Relaxed structures from a DFT study of these cases:
- a Ga dangling bond (backed by two As and one O) with Si in place of the Ga near the interface of Al2O3 on cation-terminated In0.5Ga0.5As(001)
- a Ga dangling bond (backed by two As and one O) near the interface of Al2O3 on cation-terminated In0.5Ga0.5As(001)

They can include metastable forms and reference structures, such as a clean host or a free molecule. Learned potentials proposed many of the starting structures, and made any amorphous part.

A periodic cell (Al58As48Ga27HIn28O98Si, charge -2), relaxed in r2SCAN:
261
Lattice="11.849 0 0 0 11.7451 0 0.4268 0.5867 31.418" pbc="T T T"
In 0.386 0.265 0.031
Ga 9.164 2.986 0.044
O 7.923 10.675 0.154
Si 3.187 3.165 0.329
In 6.133 0.183 0.419
In 11.317 6.738 0.376
Ga 2.892 9.235 0.969
Ga 8.963 9.346 0.957
As 10.226 4.708 1.634
As 4.325 4.902 1.638
As 7.625 1.889 1.708
As 1.735 1.784 1.791
As 7.476 7.572 1.766
As 1.484 7.544 1.907
As 10.571 10.87 1.925
As 4.464 10.701 2.019
In 0.069 3.302 3.115
In 5.913 3.397 3.068
Ga 8.989 0.431 3.244
Ga 8.853 6.167 3.215
Ga 2.986 6.098 3.293
In 6.036 9.053 3.347
Ga 3.008 0.423 3.376
In 0.059 9.209 3.383
As 4.451 1.891 4.721
As 10.306 1.915 4.716
As 7.529 4.71 4.711
As 10.271 7.641 4.709
As 7.63 10.644 4.713
As 1.608 4.68 4.766
As 4.3 7.682 4.753
As 1.703 10.635 4.825
In 6.011 0.355 6.159
In 11.883 0.394 6.165
Ga 3.029 3.268 6.194
Ga 8.924 3.299 6.191
In 5.955 6.22 6.159
In 11.889 6.206 6.181
Ga 8.941 9.143 6.164
Ga 3.043 9.162 6.262
As 7.568 7.686 7.646
As 10.314 10.613 7.634
As 1.665 1.811 7.67
As 7.587 1.809 7.677
As 4.388 4.738 7.662
As 10.294 4.752 7.673
As 1.645 7.671 7.673
As 4.42 10.645 7.681
Ga 3.029 0.343 9.117
Ga 8.958 0.324 9.102
In 5.994 3.285 9.133
In 11.903 3.275 9.118
Ga 3.021 6.198 9.099
Ga 8.935 6.219 9.102
In 5.986 9.145 9.129
In 11.892 9.146 9.116
As 4.393 1.806 10.597
As 10.325 1.779 10.593
As 1.649 4.762 10.585
As 7.603 4.763 10.602
As 4.398 7.633 10.584
As 10.315 7.652 10.599
As 1.649 10.616 10.576
As 7.605 10.596 10.593
In 6.037 0.361 12.038
Ga 3.016 3.288 12.01
Ga 8.977 3.284 12.023
Ga 2.985 9.092 11.975
Ga 8.944 9.101 12.045
In 11.911 0.309 12.077
In 6.018 6.209 12.086
In 11.918 6.203 12.094
As 4.386 10.549 13.363
As 1.638 1.867 13.488
As 7.623 1.864 13.509
As 4.403 4.708 13.504
As 10.302 10.54 13.517
As 10.351 4.688 13.565
As 7.634 7.64 13.594
As 1.655 7.695 13.568
Ga 3.059 0.317 14.737
Ga 8.984 0.345 14.9
Ga 3.037 6.161 14.938
In 5.975 9.193 14.908
In 5.953 3.237 15.01
In 11.939 3.269 15.113
Ga 9.004 6.115 15.063
In 11.784 9.03 15.069
As 1.606 10.729 16.204
As 4.493 1.5 16.324
As 7.464 10.808 16.322
As 4.49 7.602 16.384
As 10.379 1.629 16.503
As 7.638 4.577 16.529
As 1.777 4.747 16.508
As 10.363 7.475 16.69
Ga 2.88 9.074 17.408
Ga 8.749 9.148 17.498
Ga 3.079 2.939 17.612
In 6.408 6.478 17.786
In 0.435 0.508 18.007
Ga 8.902 2.881 18
O 1.529 8.002 18.161
In 6.101 0.44 18.27
In 0.435 6.197 18.299
O 7.375 8.189 18.398
O 1.645 2.135 18.584
O 7.907 1.534 18.918
O 4.362 3.338 18.939
H 9.669 3.783 19.01
O 2.804 10.037 19.096
O 8.758 10.177 19.145
O 3.425 6.034 19.516
O 4.344 0.703 19.596
Al 1.368 8.979 19.597
O 5.721 10.226 19.713
O 0.781 4.633 19.781
Al 4.625 4.843 19.78
O 6.119 5.83 19.791
Al 7.227 9.312 19.772
O 11.512 9.326 19.847
O 11.708 11.749 19.945
Al 1.193 2.964 20.069
Al 10.223 10.64 20.123
Al 4.054 10.786 20.138
O 11.833 6.967 20.501
Al 4.407 2.251 20.554
Al 8.079 1.475 20.725
O 11.511 2.494 20.815
O 6.322 2.197 20.878
Al 3.148 6.822 20.997
O 2.307 8.325 20.954
O 9.638 0.492 21.105
O 2.647 2.931 21.084
O 7.242 8.209 21.204
Al 0.517 5.518 21.257
O 4.805 4.025 21.37
Al 6.251 6.709 21.356
Al 11.04 8.343 21.352
O 9.628 9.565 21.443
O 8.62 3.096 21.492
Al 11.48 0.83 21.613
O 3.226 10.621 21.807
Al 10.349 3.279 21.94
Al 6.759 3.686 21.889
O 7.405 11.909 21.875
O 2.186 5.666 22.006
O 4.605 6.921 21.991
O 4.355 1.207 22.151
O 11.012 4.904 22.234
O 1.299 0.923 22.369
Al 3.129 4.071 22.431
O 6.976 5.43 22.354
Al 6.043 1.082 22.549
O 9.929 7.386 22.472
Al 8.53 8.546 22.504
O 0.377 9.035 22.533
Al 2.194 9.249 22.479
Al 9.042 11.454 22.779
Al 2.926 12.121 22.79
O 10.923 11.424 23.021
O 11.069 2.321 23.253
O 6.568 2.684 23.33
Al 10.312 6.015 23.486
O 1.652 3.735 23.582
O 2.937 8.096 23.628
O 4.206 4.724 23.715
O 8.577 9.948 23.684
Al 1.088 2.047 23.781
Al 3.863 6.547 23.79
O 7.661 7.653 23.838
Al 11.834 10.196 23.837
O 8.905 1.149 23.899
Al 7.307 5.957 24.05
O 1.811 10.305 24.089
O 8.991 5.136 24.222
O 2.845 1.285 24.333
O 6.232 12.179 24.299
O 11.78 6.338 24.446
Al 7.399 1.746 24.541
Al 1.219 5.092 24.691
O 5.328 6.789 24.735
Al 10.37 1.658 24.888
Al 2.42 8.945 25.1
Al 8.209 8.898 25.108
O 12.15 1.407 25.219
O 6.84 4.74 25.243
O 2.655 5.965 25.212
O 11.026 9.502 25.235
Al 5.087 4.598 25.264
O 6.377 9.496 25.357
O 9.509 7.507 25.586
Al 8.607 4.094 25.697
Al 11.42 7.719 25.736
Al 6.114 11.187 25.75
O 10.327 3.345 25.801
Al 3.736 1.4 25.861
Al 5.413 8.132 25.902
O 7.899 2.465 26.009
O 4.612 2.991 26.003
O 1.257 8.282 26.216
O 3.743 8.727 26.221
O 9.801 12.182 26.207
O 1.121 4.283 26.269
O 4.604 11.713 26.437
O 8.599 9.655 26.7
Al 10.297 10.457 26.71
Al 0.749 0.981 26.836
Al 2.661 5.19 26.94
O 4.554 5.323 26.904
O 12.12 11.101 27.047
O 2.436 1.358 27.112
Al 11.539 3.647 27.125
O 11.162 6.463 27.091
Al 9.393 6.598 27.095
O 6.584 7.459 27.086
O 6.992 11.967 27.115
O 8.735 4.99 27.237
Al 8.515 1.175 27.309
Al 2.627 8.093 27.618
Al 4.828 3.566 27.791
O 11.602 2.034 27.852
O 1.932 6.466 27.973
Al 7.617 8.81 28.054
O 3.055 3.921 28.238
Al 5.64 6.291 28.155
O 10.821 9.396 28.213
Al 5.551 11.811 28.331
O 4.871 1.922 28.424
O 8.858 2.544 28.434
O 4.184 7.541 28.412
O 6.003 9.733 28.447
O 6.281 4.503 28.456
Al 12.136 6.197 28.515
O 8.868 7.447 28.474
Al 12.209 10.365 28.626
Al 3.202 1.416 28.737
Al 8.061 4.085 28.67
O 12.13 4.433 28.746
O 1.926 9.435 28.732
O 9.317 11.935 28.735
O 3.841 11.545 29.064
Al 10.578 1.38 29.219
Al 1.794 3.739 29.51
Al 5.201 8.516 29.486
Al 9.964 8.463 29.491
O 8.401 9.486 29.529
O 6.234 7.091 29.713
O 11.419 7.165 29.733
O 11.833 11.746 29.673
O 1.98 2.011 29.827
Al 8.174 11.164 29.833
O 6.614 12.02 29.791
Al 2.989 10.296 29.862
O 8.59 4.59 30.261
O 10.734 2.301 30.725
O 4.148 9.241 30.681
O 2.365 4.535 30.952
O 10.415 8.888 31.191
O 2.161 10.852 31.286
In 7.095 6.024 31.409

A periodic cell (Al58As48Ga27HIn28O98Si, charge -1, net moment 1 μB), relaxed in r2SCAN:
261
Lattice="11.849 0 0 0 11.7451 0 0.4268 0.5867 31.418" pbc="T T T"
In 0.4 0.259 0.036
In 6.633 5.503 0.005
Ga 9.135 2.99 0.054
O 7.916 10.671 0.158
Si 3.194 3.126 0.305
In 6.124 0.183 0.419
In 11.325 6.737 0.363
Ga 8.973 9.349 0.939
Ga 2.897 9.229 0.964
As 10.239 4.703 1.624
As 4.362 4.839 1.622
As 7.633 1.863 1.722
As 1.749 1.771 1.796
As 7.511 7.55 1.766
As 1.503 7.526 1.895
As 10.582 10.855 1.925
As 4.468 10.69 2.018
In 0.078 3.291 3.108
In 5.935 3.355 3.099
Ga 8.883 6.138 3.222
Ga 9.011 0.415 3.251
Ga 3.035 6.103 3.27
In 6.037 9.034 3.33
Ga 3.017 0.406 3.382
In 0.074 9.188 3.378
As 4.461 1.864 4.734
As 10.325 1.905 4.718
As 1.644 4.674 4.73
As 7.546 4.696 4.717
As 10.289 7.622 4.71
As 7.644 10.613 4.697
As 4.325 7.667 4.756
As 1.712 10.617 4.823
In 6.031 0.325 6.161
In 11.897 0.378 6.166
Ga 3.041 3.257 6.191
Ga 8.94 3.285 6.195
In 5.975 6.202 6.167
In 11.919 6.187 6.171
Ga 8.958 9.123 6.166
Ga 3.053 9.148 6.259
As 10.325 10.601 7.634
As 1.677 1.797 7.668
As 7.605 1.79 7.673
As 4.398 4.726 7.661
As 10.315 4.737 7.669
As 1.664 7.656 7.671
As 7.584 7.67 7.651
As 4.431 10.626 7.682
Ga 3.042 0.33 9.119
Ga 8.972 0.308 9.108
In 6.003 3.264 9.123
In 11.917 3.259 9.122
Ga 3.036 6.185 9.105
Ga 8.957 6.206 9.104
In 5.999 9.13 9.134
In 11.904 9.131 9.109
As 4.405 1.796 10.596
As 10.339 1.764 10.6
As 1.661 4.75 10.585
As 7.611 4.744 10.592
As 4.412 7.621 10.591
As 10.331 7.64 10.598
As 1.657 10.599 10.574
As 7.617 10.584 10.596
In 6.047 0.349 12.036
Ga 3.026 3.278 12.009
Ga 8.986 3.272 12.024
Ga 2.998 9.083 11.979
Ga 8.957 9.087 12.044
In 11.928 0.297 12.087
In 6.034 6.193 12.092
In 11.931 6.191 12.094
As 4.396 10.543 13.365
As 1.655 1.86 13.496
As 7.632 1.851 13.509
As 4.407 4.699 13.507
As 10.31 10.525 13.52
As 10.359 4.682 13.564
As 7.652 7.628 13.597
As 1.665 7.685 13.568
Ga 3.073 0.308 14.745
Ga 8.991 0.333 14.902
Ga 3.048 6.16 14.943
In 5.982 9.175 14.902
In 5.966 3.231 15.011
In 11.936 3.255 15.11
Ga 9.015 6.101 15.072
In 11.802 9.025 15.074
As 1.614 10.73 16.207
As 4.503 1.499 16.329
As 7.468 10.79 16.316
As 4.499 7.596 16.389
As 10.377 1.619 16.504
As 7.646 4.57 16.534
As 1.774 4.743 16.5
As 10.381 7.464 16.693
Ga 2.9 9.083 17.407
Ga 8.761 9.134 17.501
Ga 3.079 2.937 17.618
In 6.418 6.471 17.791
In 0.434 0.507 18.009
Ga 8.889 2.861 18.001
O 1.536 8.023 18.157
In 6.101 0.419 18.266
In 0.49 6.212 18.309
O 7.387 8.182 18.399
O 1.641 2.138 18.58
O 7.88 1.516 18.914
O 4.357 3.349 18.936
H 9.648 3.744 19.028
O 2.823 10.048 19.092
O 8.766 10.18 19.132
O 3.396 6.037 19.513
O 4.357 0.713 19.587
Al 1.375 9.007 19.591
O 5.74 10.255 19.686
O 0.757 4.633 19.765
Al 4.607 4.854 19.782
O 6.099 5.842 19.791
Al 7.238 9.315 19.768
O 11.517 9.335 19.839
O 11.705 11.757 19.946
Al 1.183 2.965 20.065
Al 10.223 10.646 20.122
Al 4.064 10.801 20.139
O 11.818 6.962 20.473
Al 4.406 2.262 20.553
Al 8.065 1.48 20.727
O 11.503 2.501 20.815
O 6.314 2.211 20.88
O 2.296 8.333 20.948
Al 3.13 6.827 20.998
O 9.627 0.496 21.099
O 2.638 2.939 21.077
Al 0.498 5.517 21.249
O 7.228 8.22 21.202
Al 11.036 8.342 21.339
O 4.791 4.035 21.369
Al 6.239 6.718 21.359
O 9.622 9.558 21.425
O 8.61 3.1 21.492
Al 11.473 0.837 21.616
O 3.227 10.626 21.8
Al 10.338 3.282 21.942
Al 6.752 3.696 21.893
O 7.393 11.92 21.879
O 2.164 5.668 21.996
O 4.589 6.924 21.986
O 4.346 1.211 22.145
O 10.998 4.909 22.232
O 1.292 0.929 22.369
Al 3.116 4.079 22.429
O 6.965 5.44 22.356
O 9.926 7.387 22.463
Al 8.527 8.551 22.499
O 0.369 9.036 22.524
Al 2.187 9.256 22.475
Al 6.032 1.092 22.558
Al 9.032 11.47 22.782
Al 2.919 12.124 22.79
O 10.914 11.428 23.012
O 11.06 2.327 23.255
O 6.556 2.695 23.335
Al 10.299 6.021 23.486
O 1.645 3.74 23.582
O 2.93 8.102 23.623
O 4.196 4.732 23.715
O 8.577 9.957 23.675
Al 1.081 2.053 23.782
Al 3.859 6.556 23.793
O 7.66 7.664 23.835
Al 11.825 10.199 23.827
O 8.896 1.16 23.904
Al 7.291 5.971 24.055
O 1.804 10.311 24.079
O 8.978 5.15 24.232
O 2.839 1.286 24.334
O 6.224 12.191 24.307
O 11.768 6.346 24.444
Al 7.391 1.758 24.547
Al 1.208 5.101 24.687
O 5.33 6.805 24.725
Al 10.36 1.674 24.896
Al 8.208 8.911 25.102
Al 2.413 8.951 25.095
O 12.141 1.424 25.223
O 6.828 4.749 25.247
O 2.643 5.976 25.207
O 11.02 9.513 25.231
Al 5.077 4.589 25.259
O 6.377 9.507 25.36
O 9.5 7.521 25.59
Al 8.593 4.109 25.71
Al 11.411 7.728 25.733
O 10.314 3.361 25.811
Al 6.114 11.197 25.758
Al 3.729 1.4 25.862
Al 5.41 8.142 25.898
O 7.89 2.478 26.015
O 4.605 2.99 26.004
O 1.25 8.292 26.214
O 3.737 8.732 26.217
O 9.793 12.201 26.218
O 1.111 4.293 26.267
O 4.603 11.72 26.449
O 8.596 9.671 26.696
Al 10.294 10.472 26.704
Al 0.74 0.994 26.837
Al 2.65 5.199 26.932
O 4.54 5.328 26.893
O 12.113 11.114 27.048
O 2.429 1.363 27.114
Al 11.531 3.658 27.126
O 11.152 6.468 27.088
Al 9.382 6.608 27.096
O 6.572 7.468 27.095
O 6.99 11.98 27.126
Al 8.507 1.201 27.322
O 8.713 5.005 27.255
Al 2.62 8.101 27.612
Al 4.811 3.573 27.789
O 11.593 2.046 27.859
O 1.928 6.475 27.97
Al 7.617 8.829 28.047
Al 5.619 6.297 28.149
O 3.042 3.929 28.233
O 10.818 9.407 28.209
Al 5.545 11.83 28.331
O 4.862 1.933 28.431
O 4.179 7.547 28.413
O 8.82 2.574 28.455
O 6.25 4.521 28.466
Al 12.131 6.205 28.507
O 8.859 7.458 28.476
O 6.004 9.738 28.451
Al 12.206 10.373 28.623
Al 3.194 1.421 28.738
Al 8.024 4.11 28.69
O 12.122 4.443 28.749
O 1.922 9.442 28.731
O 9.312 11.962 28.747
O 3.837 11.554 29.071
Al 10.587 1.384 29.233
Al 1.785 3.744 29.506
Al 5.197 8.524 29.481
Al 9.963 8.473 29.483
O 8.403 9.5 29.526
O 6.215 7.086 29.73
O 11.412 7.167 29.727
O 11.832 11.753 29.681
O 1.972 2.016 29.829
Al 8.169 11.177 29.833
O 6.607 12.027 29.796
Al 2.987 10.299 29.86
O 8.486 4.612 30.32
O 10.714 2.325 30.727
O 4.146 9.244 30.679
O 2.378 4.522 30.952
O 10.425 8.892 31.183
O 2.16 10.847 31.291

A periodic cell (Al58As48Ga27HIn28O98Si), relaxed in r2SCAN:
261
Lattice="11.849 0 0 0 11.7451 0 0.4268 0.5867 31.418" pbc="T T T"
In 6.547 5.612 0.028
In 0.475 0.225 0.077
Ga 9.072 3.001 0.05
Si 3.226 3.05 0.246
O 7.905 10.665 0.17
In 11.341 6.735 0.333
In 6.103 0.179 0.42
Ga 8.986 9.348 0.897
Ga 2.926 9.204 0.96
As 4.462 4.717 1.588
As 10.266 4.684 1.588
As 7.648 1.817 1.725
As 7.572 7.481 1.745
As 1.8 1.756 1.812
As 1.546 7.48 1.862
As 10.609 10.814 1.914
As 4.487 10.659 2.022
In 0.093 3.263 3.088
Ga 9.054 0.384 3.243
In 5.994 3.271 3.162
Ga 3.129 6.095 3.216
Ga 8.944 6.072 3.224
In 6.049 8.979 3.298
Ga 3.043 0.365 3.397
In 0.112 9.137 3.363
As 7.681 10.552 4.646
As 10.359 1.876 4.706
As 1.718 4.644 4.653
As 7.587 4.666 4.724
As 4.367 7.625 4.748
As 10.325 7.579 4.692
As 4.487 1.807 4.753
As 1.729 10.577 4.814
In 0.135 6.143 6.133
In 6.075 0.257 6.151
In 11.922 0.344 6.167
Ga 3.068 3.23 6.181
Ga 8.979 3.25 6.198
In 6.012 6.166 6.179
Ga 3.073 9.114 6.25
Ga 8.991 9.084 6.151
As 4.42 4.694 7.65
As 10.366 4.707 7.641
As 7.615 7.646 7.64
As 10.345 10.567 7.617
As 7.635 1.749 7.651
As 1.7 1.773 7.652
As 1.69 7.622 7.654
As 4.458 10.582 7.667
Ga 3.069 0.302 9.104
Ga 8.995 0.275 9.103
In 6.026 3.223 9.107
In 11.942 3.227 9.124
Ga 3.06 6.155 9.101
Ga 8.999 6.178 9.084
In 6.023 9.095 9.136
In 11.925 9.098 9.098
As 10.357 1.734 10.588
As 4.425 1.766 10.581
As 1.681 4.725 10.576
As 7.636 4.716 10.557
As 4.43 7.59 10.583
As 10.354 7.612 10.586
As 1.676 10.575 10.551
As 7.635 10.559 10.586
In 6.064 0.323 12.034
Ga 9 3.249 12.012
Ga 3.046 3.253 12.002
Ga 3.014 9.06 11.97
Ga 8.974 9.061 12.035
In 11.948 0.27 12.079
In 6.058 6.159 12.078
In 11.95 6.165 12.092
As 4.407 10.522 13.356
As 1.668 1.84 13.484
As 7.641 1.835 13.497
As 4.424 4.675 13.496
As 10.324 10.502 13.505
As 10.368 4.66 13.55
As 7.663 7.606 13.581
As 1.677 7.668 13.557
Ga 3.086 0.29 14.738
Ga 8.999 0.31 14.887
Ga 3.062 6.142 14.934
In 5.991 9.152 14.894
In 5.977 3.21 15.012
In 11.941 3.234 15.103
Ga 9.026 6.084 15.063
In 11.811 9.006 15.07
As 1.623 10.716 16.194
As 4.502 1.487 16.33
As 7.467 10.78 16.3
As 4.505 7.578 16.384
As 10.377 1.599 16.491
As 7.656 4.558 16.527
As 1.776 4.73 16.488
As 10.384 7.451 16.685
Ga 2.906 9.071 17.403
Ga 8.758 9.125 17.491
Ga 3.075 2.929 17.619
In 6.424 6.455 17.79
In 0.441 0.498 17.992
Ga 8.891 2.841 17.994
O 1.531 8.021 18.146
In 6.095 0.409 18.267
In 0.498 6.203 18.303
O 7.383 8.175 18.39
O 1.629 2.136 18.578
O 7.865 1.513 18.911
O 4.347 3.351 18.934
H 9.659 3.715 19.021
O 2.819 10.045 19.082
O 8.754 10.178 19.115
O 3.375 6.037 19.507
O 4.349 0.717 19.589
Al 1.365 9.007 19.58
O 5.735 10.261 19.671
O 0.735 4.629 19.762
Al 4.59 4.858 19.779
O 6.084 5.843 19.788
Al 7.23 9.312 19.756
O 11.509 9.339 19.827
O 11.692 11.76 19.925
Al 1.169 2.964 20.066
Al 10.207 10.645 20.107
Al 4.053 10.804 20.134
O 11.809 6.966 20.464
Al 4.395 2.267 20.555
Al 8.05 1.489 20.725
O 11.493 2.502 20.836
O 6.301 2.223 20.882
O 2.284 8.34 20.94
Al 3.111 6.83 20.991
O 9.613 0.499 21.087
O 2.624 2.943 21.074
Al 0.478 5.521 21.244
O 7.213 8.225 21.196
Al 11.024 8.345 21.329
O 4.774 4.044 21.369
Al 6.223 6.724 21.355
O 9.61 9.557 21.408
O 8.597 3.107 21.494
Al 11.466 0.824 21.587
O 3.207 10.641 21.792
Al 6.742 3.709 21.893
O 7.382 11.941 21.891
Al 10.324 3.287 21.954
O 2.145 5.673 21.992
O 4.571 6.927 21.978
O 4.331 1.224 22.153
O 10.978 4.92 22.231
O 1.27 0.943 22.373
Al 3.101 4.086 22.425
O 6.951 5.454 22.362
O 9.912 7.395 22.461
Al 8.516 8.561 22.491
O 0.356 9.044 22.516
Al 2.174 9.266 22.464
Al 6.017 1.109 22.565
Al 9.024 11.489 22.779
Al 2.899 12.137 22.791
O 10.906 11.442 22.994
O 11.035 2.377 23.298
O 6.544 2.714 23.339
Al 10.275 6.028 23.484
O 1.632 3.751 23.582
O 2.919 8.116 23.616
O 4.179 4.743 23.715
O 8.574 9.973 23.664
Al 1.043 2.071 23.78
Al 3.846 6.568 23.783
O 7.652 7.684 23.838
Al 11.812 10.212 23.812
O 8.893 1.164 23.918
Al 7.263 5.994 24.064
O 1.789 10.321 24.073
O 6.212 0.47 24.322
O 2.819 1.287 24.342
O 8.957 5.176 24.263
O 11.743 6.363 24.445
Al 7.388 1.777 24.543
Al 1.184 5.117 24.674
O 5.323 6.834 24.705
Al 10.332 1.715 24.927
Al 8.203 8.938 25.093
Al 2.396 8.96 25.085
O 12.118 1.46 25.24
O 2.616 5.997 25.192
O 11.009 9.544 25.228
Al 5.057 4.584 25.252
O 6.801 4.774 25.264
O 6.375 9.536 25.365
O 9.483 7.557 25.604
Al 8.557 4.142 25.749
Al 11.389 7.747 25.727
Al 6.119 11.226 25.775
Al 3.716 1.405 25.86
O 10.281 3.394 25.871
Al 5.403 8.167 25.876
O 7.879 2.501 26.008
O 4.585 2.998 26.012
O 1.232 8.312 26.215
O 3.724 8.74 26.212
O 9.776 0.505 26.262
O 1.09 4.314 26.265
O 4.605 11.744 26.475
O 8.588 9.709 26.69
Al 10.284 10.509 26.69
Al 0.731 1.02 26.839
Al 2.626 5.215 26.91
O 4.505 5.348 26.869
O 2.419 1.377 27.122
Al 11.525 3.677 27.143
O 11.126 6.479 27.085
Al 9.356 6.634 27.1
O 6.539 7.498 27.105
O 12.106 11.142 27.055
O 6.989 12.005 27.154
O 8.645 5.053 27.3
Al 8.474 1.278 27.367
Al 2.608 8.115 27.598
Al 4.77 3.596 27.789
O 11.589 2.063 27.891
O 1.918 6.491 27.96
Al 7.613 8.876 28.034
Al 5.562 6.33 28.134
O 3.01 3.945 28.225
O 10.812 9.433 28.199
Al 5.535 11.87 28.334
O 4.845 1.962 28.448
O 4.16 7.567 28.426
O 8.581 2.648 28.517
O 6.148 4.59 28.514
Al 12.123 6.222 28.487
O 8.838 7.492 28.483
O 6.003 9.764 28.451
Al 12.215 10.373 28.609
Al 3.182 1.436 28.741
Al 7.901 4.203 28.747
O 1.924 9.45 28.732
O 12.113 4.465 28.762
O 9.321 12.054 28.798
O 3.828 11.574 29.087
Al 10.681 1.34 29.29
Al 1.771 3.757 29.506
Al 9.96 8.5 29.464
Al 5.196 8.556 29.464
O 8.414 9.55 29.512
O 6.198 7.112 29.746
O 11.404 7.18 29.709
O 11.875 11.734 29.716
O 1.96 2.026 29.841
Al 8.17 11.222 29.836
O 6.59 12.037 29.812
Al 2.99 10.305 29.86
O 8.286 4.715 30.446
O 10.673 2.38 30.71
O 4.158 9.256 30.677
O 2.42 4.5 30.953
O 10.442 8.898 31.163
O 2.178 10.825 31.31
